Simulation summary

formula & case & method & remark & result \\
\hline
bare Si(100), with buckled dimers (p(2×2)) & C atom (bonded to 2 C and O) of intact adsorbed acetylacetone (enol), coverage 0.85 per nm² & r2SCAN+rVV10 & at best metastable, as a reacted form is lower & d$_{min}$(C–C) 1.34 angstrom; longest C–C bond length 1.49 angstrom; d(C–O) 1.38 angstrom; z − z(top heavy atom of the adsorbate-free surface) 2.2 angstrom \\
polar orthorhombic (Pca21) ZrO$_{2}$ with Ca on 3.12% of the cation sites and compensating vacancies on 1.56% of the O sites & film orientation (111), biaxial strain +2%, alloy model: one Zr$_{31}$CaO$_{63}$ SQS, domain state: single, tensor axes: 1 = long axis, 3 = P direction from the fluorite reference & DFT-LDA & not checked against measurements & second-order elastic constant C44 68 GPa; second-order elastic constant C55 64 GPa; second-order elastic constant C66 94 GPa \\
bare GaAs(001)-c(4×4) (β structure) & neutral In atom on Ga's site, periodic surface cell, 1.28 nm² & r2SCAN+rVV10 & this method missed its lab check & segregation energy from the ninth atomic layer to the third atomic layer (negative if favourable) -0.26 eV; segregation energy from the ninth atomic layer to the fifth atomic layer (negative if favourable) -0.05 eV; segregation energy from the ninth atomic layer to the seventh atomic layer (negative if favourable) -0.05 eV \\
Si–N bond rupture upon NH$_{3}$ attack on the silicon nitride model compound Si(NH$_{2}$)$_{2}$(OH)-NHSiH$_{3}$ in aqueous media & 3 extra explicit H2O, [etchant] = 1 M, associative pathway & LC-ωPBE-D3(BJ)/SMD//B3LYP-D4 & this method missed its lab check & G$_{rel}$ of the 4th TS (Si–N bond-breaking step, 25 °C, separated reactants as reference) 79.6 kJ mol⁻¹; G(product complex) − G(separated reactants) at 25 °C 12.2 kJ mol⁻¹ \\